1. ordered Ba₀.₅Sr₀.₅SbAs (Pm): r2SCAN+rVV10 reflectance at 450 nm 41 %, reflectance at 550 nm 49 %, reflectance at 633 nm 51 %, reflectance at 650 nm 52 %
2. Sr₂Pd₃Al₄Ge (P4̄m2): r2SCAN reflectance at 450 nm 60 %, reflectance at 550 nm 69 %, reflectance at 633 nm 70 %, reflectance at 650 nm 70 %
3. CaBe2Ge2-type YIr₂Si₂: r2SCAN reflectance at 450 nm 44 %, reflectance at 550 nm 49 %, reflectance at 633 nm 53 %, reflectance at 650 nm 53 %
4. ordered Hf₀.₅Zr₀.₅Si₂ (Amm2): r2SCAN reflectance at 450 nm 52 %, reflectance at 550 nm 53 %, reflectance at 633 nm 53 %, reflectance at 650 nm 53 %
5. Y₂SnN (P6₃/mmc): r2SCAN reflectance at 450 nm 54 %, reflectance at 550 nm 51 %, reflectance at 633 nm 53 %, reflectance at 650 nm 54 %
6. LiY₂Te₃ (Immm): r2SCAN+rVV10 reflectance at 450 nm 27 %, reflectance at 550 nm 22 %, reflectance at 633 nm 18 %, reflectance at 650 nm 17 %
7. Mg4Ag5In (P4/mmm): r2SCAN reflectance at 450 nm 78 %, reflectance at 550 nm 76 %, reflectance at 633 nm 73 %, reflectance at 650 nm 72 %
8. Ru₂GaGe (Fm3̄m): r2SCAN reflectance at 450 nm 51 %, reflectance at 550 nm 41 %, reflectance at 633 nm 32 %, reflectance at 650 nm 30 %